Computed values

AM05 predicts that Ag$_{4}$Cl$_{3}$Br in Pm$\bar{3}$m, #221 has a ⟨ε$_{∞}$⟩ of 5.511, a direction-averaged n(0) of 2.348 and a birefringence (n$_{e}$ − n$_{o}$) of 0.000.
AK13 gives NaAgZnSiTe$_{4}$ in I$\bar{4}$, #82 a ⟨ε$_{∞}$⟩ of 6.223 and a direction-averaged n(0) of 2.495.
r2SCAN+D3(BJ)-ATM predicts that Cd$_{4}$SeTe$_{3}$ in I$\bar{4}$2m, #121 (remark: doubtful) has a ⟨ε$_{∞}$⟩ of 7.312 and a direction-averaged n(0) of 2.704.
DFT (LDA) gives SrAg$_{2}$Te$_{2}$ (strontium silver telluride) in P$\bar{3}$m1, #164 (remark: doubtful) a ⟨ε$_{∞}$⟩ of 10.07 and a direction-averaged n(0) of 3.174.
EV93 gives BaSrZnMoO$_{6}$ in F$\bar{4}$3m, #216 a ⟨ε$_{∞}$⟩ of 5.030, a direction-averaged n(0) of 2.243 and a birefringence (n$_{e}$ − n$_{o}$) of 0.000.
DFT-PBEsol gives Ca$_{5}$AsP$_{7}$ in Cm, #8 (remark: doubtful) a ⟨ε$_{∞}$⟩ of 10.41 and a direction-averaged n(0) of 3.226.
DFT-r2SCAN gives ilmenite-type magnesium metastannate a ⟨ε$_{∞}$⟩ of 3.566 and a direction-averaged n(0) of 1.889.
DFT-PBEsol gives BAl$_{3}$N$_{3}$P in Amm2, #38 (remark: doubtful) a ⟨ε$_{∞}$⟩ of 6.274 and a direction-averaged n(0) of 2.505.
DFT (LDA) predicts that BeMg$_{3}$SeTe$_{3}$ in Cm, #8 has a ⟨ε$_{∞}$⟩ of 5.973 and a direction-averaged n(0) of 2.444.
r2SCAN+D3(BJ) gives ZnMoO$_{4}$ (zinc molybdate) in P2$_{1}$/c, #14 (-1.5% biaxial strain in (001), no Poisson relaxation) a ⟨ε$_{∞}$⟩ of 2.349 and a direction-averaged n(0) of 1.533.
r2SCAN+D4 gives Ga4SiO8 in C2/m (+3% biaxial strain in the (001) plane) a ⟨ε$_{∞}$⟩ of 3.545 and a direction-averaged n(0) of 1.883.
DFT-r2SCAN gives KAgCdSeS in P-1 a ⟨ε$_{∞}$⟩ of 4.689 and a direction-averaged n(0) of 2.166.
DFT-r2SCAN gives NaLi2Lu3S6 in C2/m a ⟨ε$_{∞}$⟩ of 5.173 and a direction-averaged n(0) of 2.274.
DFT-r2SCAN predicts that AgZnVS$_{4}$ (silver zinc vanadium sulfide) in I$\bar{4}$, #82 (remark: doubtful) has a ⟨ε$_{∞}$⟩ of 8.858 and a direction-averaged n(0) of 2.976.
HLE16 predicts that Hg$_{2}$SiTe$_{4}$ in I$\bar{4}$2m, #121 (remark: doubtful) has a ⟨ε$_{∞}$⟩ of 8.480 and a direction-averaged n(0) of 2.912.
DFT-PBEsol predicts that Cs$_{2}$Li$_{2}$HfSe$_{4}$ (cesium lithium hafnium selenide) in C222, #21 has a ⟨ε$_{∞}$⟩ of 4.199 and a direction-averaged n(0) of 2.049.